Simulation summary

Si on N's site next to a vacancy of N in beta-Si3N4 [P63/m] (charge +1, spin 1/2, on the N site with 3 Si at a mean 1.73 Å and the N site with 3 Si at a mean 1.74 Å, about C1 symmetry, nucleus: Si with 1 N at 1.94 Å and 3 Si at 2.17 to 2.22 Å, part of the defect, 3.6 Å from the atom with the most spin) was studied in DD-PBE0 on HSE06 geometries (remark: the isotropic part lacks core polarization), where its isotropic ²⁹Si hyperfine coupling a equals 11.2 MHz and its axial ²⁹Si hyperfine coupling b (A∥ = a + 2b) equals 0.99 MHz.